First-principles data

According to DD-r2SCAN, the complex formed by calcium substituting for lanthanum and calcium substituting for lanthanum in rhombohedral perovskite AlLaO3 (most favourable atomic arrangement for each defect charge) (remark: rough, as the host's stress is far from linear; the supercell may bias an open shell's anisotropy; not checked against measurements) has a slope of the formation energy with tensile biaxial strain in the (001) plane (charge +1, Fermi level at the valence band top) of 60 meV/%, a slope of the formation energy with tensile strain under uniaxial stress along [100] (charge +1, Fermi level at the valence band top, minimum over orientations) of -17 meV/% and a slope of the formation energy with tensile strain under uniaxial stress along [100] (charge +1, Fermi level at the valence band top, maximum over orientations) of 56 meV/%.
At the DD-r2SCAN level, Li on Mg's site next to Sc on Mg's site in MgO (Fm-3m) (in its lowest form at each charge) (remark: the supercell may bias an open shell's anisotropy; not checked against measurements) shows a slope of the formation energy with tensile biaxial strain in the (001) plane (charge +1, Fermi level at the valence band top, minimum over orientations) of -91 meV/%, a slope of the formation energy with tensile biaxial strain in the (001) plane (charge +1, Fermi level at the valence band top, maximum over orientations) of -68 meV/%, a slope of the formation energy with tensile strain under uniaxial stress along [110] (charge +1, Fermi level at the valence band top, minimum over orientations) of -43 meV/% and a slope of the formation energy with tensile strain under uniaxial stress along [110] (charge +1, Fermi level at the valence band top, maximum over orientations) of -27 meV/%.
At the DD-r2SCAN level, cobalt substituting for tin in rutile SnO2 (P42/mnm, No. 136) (most favourable atomic arrangement for each defect charge) (remark: the supercell may bias an open shell's anisotropy; not checked against measurements) shows a slope of the formation energy with tensile biaxial strain in the (001) plane (charge 0) of 158 meV/% and a slope of the formation energy with tensile strain under uniaxial stress along [100] (charge 0) of 32 meV/%.
At the HSE06 level, the complex formed by gallium substituting for germanium and gallium substituting for germanium in rutile GeO2 (most favourable atomic arrangement for each defect charge) (remark: the supercell may bias an open shell's anisotropy; not checked against measurements) shows a slope of the formation energy with tensile biaxial strain in the (001) plane (charge 0) of -121 meV/% and a slope of the formation energy with tensile strain under uniaxial stress along [100] (charge 0) of -33 meV/%.
At the HSE06 level, Zr on Si's site next to interstitial O in α-quartz SiO2 (P3221) (in its lowest form at each charge) (remark: the supercell may bias an open shell's anisotropy; not checked against measurements) shows a slope of the formation energy with tensile biaxial strain in the (001) plane (charge -1, Fermi level at the valence band top) of -122 meV/%, a slope of the formation energy with tensile strain under uniaxial stress along [100] (charge -1, Fermi level at the valence band top, minimum over orientations) of -93 meV/% and a slope of the formation energy with tensile strain under uniaxial stress along [100] (charge -1, Fermi level at the valence band top, maximum over orientations) of -14 meV/%.
At the r2SCAN level, the complex formed by nitrogen substituting for oxygen and lanthanum substituting for hafnium in HfSiO4 (I41/amd, No. 141) (most favourable atomic arrangement for each defect charge) (remark: the supercell may bias an open shell's anisotropy; not checked against measurements) shows a slope of the formation energy with tensile biaxial strain in the (001) plane (charge 0) of -413 meV/%, a slope of the formation energy with tensile strain under uniaxial stress along [100] (charge 0, minimum over orientations) of -219 meV/% and a slope of the formation energy with tensile strain under uniaxial stress along [100] (charge 0, maximum over orientations) of -173 meV/%.
According to HSE06, the complex formed by chlorine substituting for oxygen and calcium substituting for aluminum in corundum (Al2O3) (most favourable atomic arrangement for each defect charge) (remark: the supercell may bias an open shell's anisotropy; not checked against measurements) has a slope of the formation energy with tensile biaxial strain in the (001) plane (charge +2, Fermi level at the valence band top) of -460 meV/%, a slope of the formation energy with tensile strain under uniaxial stress along [100] (charge +2, Fermi level at the valence band top, minimum over orientations) of -206 meV/% and a slope of the formation energy with tensile strain under uniaxial stress along [100] (charge +2, Fermi level at the valence band top, maximum over orientations) of -97 meV/%.
At the r2SCAN level, the complex formed by tungsten substituting for hafnium and scandium substituting for hafnium in ZrHfO4 (Pc, No. 7) (ordered phase of the alloy, minimum-energy defect configuration at each q) (remark: the supercell may bias an open shell's anisotropy; not checked against measurements) shows a slope of the formation energy with tensile biaxial strain in the (001) plane (charge -1, Fermi level at the valence band top) of 41 meV/% and a slope of the formation energy with tensile strain under uniaxial stress along [100] (charge -1, Fermi level at the valence band top) of 42 meV/%.
According to DD-r2SCAN, Be on Ga's site next to interstitial Li in β-Ga2O3 (C2/m) (in its lowest form at each charge) (remark: the supercell may bias an open shell's anisotropy; not checked against measurements) has a slope of the formation energy with tensile biaxial strain in the (001) plane (charge +1, Fermi level at the valence band top) of 32 meV/% and a slope of the formation energy with tensile strain under uniaxial stress along [100] (charge +1, Fermi level at the valence band top) of -79 meV/%.
At the DD-r2SCAN level, vanadium substituting for silicon in sinoite (Si2N2O) (most favourable atomic arrangement for each defect charge) (remark: the supercell may bias an open shell's anisotropy; not checked against measurements) shows a slope of the formation energy with tensile biaxial strain in the (001) plane (charge 0) of -120 meV/% and a slope of the formation energy with tensile strain under uniaxial stress along [100] (charge 0) of -72 meV/%.
At the r2SCAN level, the complex formed by titanium substituting for hafnium and sulfur substituting for oxygen in baddeleyite-type HfO2 (most favourable atomic arrangement for each defect charge) (remark: the supercell may bias an open shell's anisotropy; not checked against measurements) shows a slope of the formation energy with tensile biaxial strain in the (001) plane (charge -1, Fermi level at the valence band top) of -200 meV/% and a slope of the formation energy with tensile strain under uniaxial stress along [100] (charge -1, Fermi level at the valence band top) of -62 meV/%.
According to HSE06, the complex formed by yttrium substituting for zirconium and titanium substituting for zirconium in monoclinic ZrO2 (P21/c, No. 14) (most favourable atomic arrangement for each defect charge) (remark: the pair may not be bound; the supercell may bias an open shell's anisotropy; not checked against measurements) has a slope of the formation energy with tensile biaxial strain in the (001) plane (charge -2, Fermi level at the valence band top) of -142 meV/% and a slope of the formation energy with tensile strain under uniaxial stress along [100] (charge -2, Fermi level at the valence band top) of -93 meV/%.